Computed values

Q: What does r2SCAN+rVV10 give for an M-phase (P21/c) ZrO2 (-101) film with 8 layers of metal ions and vacuum on both sides (each surface carrying 3 added NH3 per 35 Å²) (remark: not checked against measurements)?
A: The cation interlayer relaxation Δd_1,2 vs. bulk (counted from the surface inward, top and bottom averaged) is -2.5 %, the cation interlayer relaxation Δd_2,3 vs. bulk (counted from the surface inward, top and bottom averaged) is 1.5 %, the cation interlayer relaxation Δd_3,4 vs. bulk (counted from the surface inward, top and bottom averaged) is 0.6 % and the cation interlayer relaxation Δd_4,5 vs. bulk (counted from the surface inward, top and bottom averaged) is 0.2 %.